DFT results

## dissociative ionization of gaseous AlH2(CF3) by electron impact to give rearranged AlH(CF3)⁺, neutral H and 2 outgoing electrons
r2SCAN-D4//ωB97X-D3(BJ) results
remark: not checked against measurements
thermochemical threshold E_th(0 K): 9.72 eV

## gas-phase dissociative ionization e⁻ + ScCl3(NHMe2) → ScCl3 + HNMe2⁺ + 2 e⁻
B2GP-PLYP-D3(BJ)//ωB97X-D3(BJ) results
remark: not checked against measurements
thermochemical threshold E_th(0 K): 10.08 eV

## the gas-phase dissociative electron attachment e⁻ + MoO2FCl → MoOFCl + O⁻
ωB97M-V//ωB97X-D3(BJ) results
remark: not checked against measurements; unsure, as CCSD(T) disagrees
thermochemical threshold E_th(0 K): 4.42 eV

## gas-phase dissociative ionization e⁻ + ZrCl3(OSiMe3) → ZrCl3⁺ + OSiMe3 + 2 e⁻
r2SCAN-D4//ωB97X-D3(BJ) results
remark: not checked against measurements
thermochemical threshold E_th(0 K): 13.41 eV

## gas-phase dissociative electron attachment e⁻ + Co(CO)2(NO)(NCMe) → Co(CO)2(NCMe) + NO⁻, NCMe: acetonitrile
PBE0-D3(BJ)//ωB97X-D3(BJ) results
remark: not checked against measurements
thermochemical threshold E_th(0 K): 1.64 eV

## e + OsBr3 → Br + OsBr2+ + 2e (dissociative ionization, gas phase)
PBE0-D3(BJ)//ωB97X-D3(BJ) results
remark: not checked against measurements
thermochemical threshold E_th(0 K): 11.54 eV

## dissociative electron capture by gaseous NiCl2(OH2) to give NiCl(OH2) + Cl⁻
r2SCAN-D4//ωB97X-D3(BJ) results
remark: not checked against measurements
thermochemical threshold E_th(0 K): 0.10 eV

## dissociative attachment of a free electron to GeBr3I (gas phase, products GeBr2I⁻ and Br)
r2SCAN-D4//ωB97X-D3(BJ) results
remark: not checked against measurements
thermochemical threshold E_th(0 K): -0.75 eV

## the gas-phase dissociative ionization e⁻ + BCl3(NCMe) → BCl2(NCMe)⁺ + Cl + 2 e⁻, NCMe: acetonitrile
ωB97M-V//ωB97X-D3(BJ) results
remark: not checked against measurements
thermochemical threshold E_th(0 K): 9.99 eV

## the gas-phase ion-pair formation e⁻ + Ru(PF3)4 → Ru(PF3)3⁺ + PF3⁻ + e⁻
ωB97M-V//ωB97X-D3(BJ) results
remark: not checked against measurements
thermochemical threshold E_th(0 K): 9.41 eV

## dissociative ionization of gaseous MnH(CO)5 into Mn(CO)5 + H⁺ + 2 e⁻ by electron impact
B2GP-PLYP-D3(BJ)//ωB97X-D3(BJ) results
remark: not checked against measurements
thermochemical threshold E_th(0 K): 16.12 eV

## gas-phase dissociative ionization e⁻ + AlMe3(PH3) → AlMe3 + PH3⁺ + 2 e⁻
CCSD(T)//ωB97X-D3(BJ) results
remark: not checked against measurements
thermochemical threshold E_th(0 K): 10.22 eV

## electron-induced dipolar dissociation of gaseous AlH(SH) into AlH⁺ and SH⁻
B2GP-PLYP-D3(BJ)//ωB97X-D3(BJ) results
remark: not checked against measurements
thermochemical threshold E_th(0 K): 8.57 eV

## the gas-phase ion-pair formation e⁻ + GeMe2(NMe2) → GeMe2⁺ + NMe2⁻ + e⁻
B2GP-PLYP-D3(BJ)//ωB97X-D3(BJ) results
remark: not checked against measurements
thermochemical threshold E_th(0 K): 9.44 eV

## gas-phase ion-pair formation e⁻ + InMe3(OH2) → InMe3⁻ + H2O⁺ + e⁻
PBE0-D3(BJ)//ωB97X-D3(BJ) results
remark: not checked against measurements
thermochemical threshold E_th(0 K): 12.52 eV

## gas-phase dissociative electron attachment e⁻ + Mo(EtCp)(CO)2(NO) → Mo(EtCp)(CO)2⁻ + NO
r2SCAN-D4//ωB97X-D3(BJ) results
remark: not checked against measurements
thermochemical threshold E_th(0 K): 2.15 eV

## the gas-phase dissociative ionization e⁻ + Ru(CO)3(thf) → Ru(CO)3 + THF⁺ + 2 e⁻, thf: tetrahydrofuran
B2GP-PLYP-D3(BJ)//ωB97X-D3(BJ) results
remark: not checked against measurements
thermochemical threshold E_th(0 K): 10.77 eV

## gas-phase dissociative ionization e⁻ + HfCl2(NEtMe) → HfCl2⁺ + NEtMe + 2 e⁻
r2SCAN-D4//ωB97X-D3(BJ) results
remark: not checked against measurements
thermochemical threshold E_th(0 K): 11.47 eV

## dissociative ionization of gaseous SeCl(NH2) into Se(NH2) + Cl⁺ + 2 e⁻ by electron impact
B2GP-PLYP-D3(BJ)//ωB97X-D3(BJ) results
remark: not checked against measurements
thermochemical threshold E_th(0 K): 15.37 eV

## gas-phase ion-pair formation e⁻ + i-Si4H10 → Si(SiH3)3⁺ + H⁻ + e⁻
ωB97M-V//ωB97X-D3(BJ) results
remark: not checked against measurements
thermochemical threshold E_th(0 K): 9.96 eV

## gas-phase dissociative ionization e⁻ + NMe3 → NMe2 + CH3⁺ + 2 e⁻, parent molecule: trimethylamine
PBE0-D3(BJ)//ωB97X-D3(BJ) results
thermochemical threshold E_th(0 K): 13.15 eV

## Cl⁻ formation from gaseous HfClBr by electron-induced ion-pair dissociation, leaving HfBr⁺
CCSD(T)//ωB97X-D3(BJ) results
remark: not checked against measurements
thermochemical threshold E_th(0 K): 8.68 eV

## Cl⁻ formation from gaseous CHFClBr by electron-induced ion-pair dissociation, leaving CHFBr⁺
B2GP-PLYP-D3(BJ)//ωB97X-D3(BJ) results
remark: not checked against measurements
thermochemical threshold E_th(0 K): 8.12 eV

## the gas-phase dissociative ionization e⁻ + Si(NMe2)(OEt) → Si(NMe2)⁺ + OEt + 2 e⁻
ωB97M-V//ωB97X-D3(BJ) results
remark: not checked against measurements; a structure keeps a stray imaginary mode
thermochemical threshold E_th(0 K): 10.82 eV